[r²SCAN+U] SrCo2(PO4)2 (P-1), (001) surface, ending in Co over O: empty surface states below conduction bottom = 0.40 eV, tensile surface stress averaged over directions = 2.2 N/m
[DFT-r2SCAN] BeGeP2 (I-42d), (001) surface, ending in half a plane of P over BeGe: empty surface states below conduction bottom = 0.44 eV, tensile surface stress averaged over directions = 1.0 N/m
[r²SCAN+U] rhodonite (CaMn₄Si₅O₁₅), (1-11) surface plane, O-terminated, with Mn (out of MnSiO₂), O (out of MnO), Mn (out of MnO), SiO₂ (out of MnSiO₂), O and O beneath: empty surface states below conduction bottom = 0.29 eV, tensile surface stress averaged over directions = 0.2 N/m
[r²SCAN+rVV10] RbPrTe₄ (101) surface (P4/nbm), Te-terminated, with Te and RbPr beneath (remark: 4f levels left out): empty surface states below conduction bottom = 0.20 eV, tensile surface stress averaged over directions = 0.0 N/m
[DFT-r2SCAN] BaLa₂ZnO₅ (101) surface (I4/mcm), terminated by half a layer of O, with La beneath: empty surface states below conduction bottom = 0.48 eV, tensile surface stress averaged over directions = -0.3 N/m
[DFT-r2SCAN] Pb₃(AsO₄)₂ (10-14) surface (R-3m), O-terminated, with 2 O, As and Pb beneath: empty surface states below conduction bottom = 0.19 eV, tensile surface stress averaged over directions = 0.0 N/m
[r²SCAN+U] NiTi2O5 (Cmcm), (001) surface, ending in half a plane of NiO over O: empty surface states below conduction bottom = 0.10 eV, tensile surface stress averaged over directions = 0.4 N/m
[r²SCAN+rVV10] monoclinic As₂Se₃ (021) surface, terminated by 2 Se, with As beneath: empty surface states below conduction bottom = 0.48 eV, tensile surface stress averaged over directions = 0.5 N/m
[DFT-r2SCAN] AgTiF6 (P-1), (001) surface, ending in half a plane of Ag over 2 F: empty surface states below conduction bottom = 0.14 eV, tensile surface stress averaged over directions = -0.9 N/m
[DFT-r2SCAN] Ba₃MgGeN₄ (011) surface (Pnna), terminated by half a layer of MgN₂, with Ba beneath: empty surface states below conduction bottom = 0.77 eV, tensile surface stress averaged over directions = 0.8 N/m
[r²SCAN+U] SrCr₂(P₂O₇)₂ (001) surface (P-1), terminated by half a layer of SrCr, with O beneath: empty surface states below conduction bottom = 1.27 eV, tensile surface stress averaged over directions = 1.0 N/m
[r²SCAN+rVV10] BaLaBi₂S₆ (011) surface (P2₁/c), S-terminated, with S beneath: empty surface states below conduction bottom = 0.49 eV, tensile surface stress averaged over directions = 0.3 N/m
[DFT-r2SCAN] SrBiO₂Br (101) surface (Cmcm), SrBiO₂Br-terminated, with SrBiO₂Br beneath: empty surface states below conduction bottom = 0.49 eV, tensile surface stress averaged over directions = 0.2 N/m
[DFT-r2SCAN] Ag₂Cu₂TeO₆ (110) surface (C2/m), Cu-terminated, with 2 O beneath: empty surface states below conduction bottom = 0.36 eV, tensile surface stress averaged over directions = -0.5 N/m
[DFT-r2SCAN] BaZr(BO₃)₂ (10-14) surface (R-3c), O-terminated, with B, O, O and BaZr beneath: empty surface states below conduction bottom = 0.29 eV, tensile surface stress averaged over directions = 0.8 N/m
[DFT-r2SCAN] pyrochlore In₂Si₂O₇ (110) surface, terminated by half a layer of InSi, with 2 O beneath: empty surface states below conduction bottom = 0.78 eV, tensile surface stress averaged over directions = -2.2 N/m